DFT results

[TASK] V_Si + 2H complex near the amorphous SiO2/amorphous InGaZnO4 interface, z = 1.8 Å into amorphous SiO2, with z = 0 at interface 1 (remark: one site in one model; includes a wider rearrangement of the stack; an unsure charge correction; the same calculation in HSE06 missed its lab check): Et − Ev (0/-2), a-InGaZnO4 = 0.72 eV